Computed values

r²SCAN+rVV10 run on SiO2 (amorphous, surface OSiMe3: 2.1 nm⁻², surface OH: 2.1 nm⁻²), band of the O-H stretch of weakly hydrogen-bonded OH bonded to Si (2 modes per cell), 1.5 nm² supercell (remark: such values missed their lab check in r2SCAN+rVV10; one small patch, and a learned potential made the glass; rough for a hydrogen-bonded group) finished: anharmonic wavenumber ν̃_anh (Morse approximation) = 3532 cm^-1
r²SCAN+rVV10 run on β-Si3N4(0001) with 6.0 NH2 and 6.0 NH per nm², band of the antisymmetric N-H stretch of weakly hydrogen-bonded NH2 bonded to Si (4 modes per cell) at the reacting site before the step N-MoF5* + NH3 → N-MoF4(NH2)* + HF (earlier: MoF6 binds at N-H and loses F as HF; one surface proton had also moved), 1.5 nm² cell (remark: such values missed their lab check in r2SCAN+rVV10; rough for a hydrogen-bonded group) finished: anharmonic wavenumber ν̃_anh (Morse approximation) = 3453 cm^-1